Calculated properties

We ran HSE06@PBE on Ga$_{Tl}$ (q = 0) in zinc thallium gallium oxide (ZnTlGaO$_4$) (R3m) (28-atom supercell) and found that its calculated widest gap near the Fermi level is 1.630 eV and its calculated gap between filled and empty levels is 1.630 eV.
We ran PBE+D3(BJ) on the (010) surface of GeSiN2O (Cc) (11.4 Å film) (remark: doubtful: it includes the strain energy of another functional's geometry) and found that its surface energy is 1.95 J/m².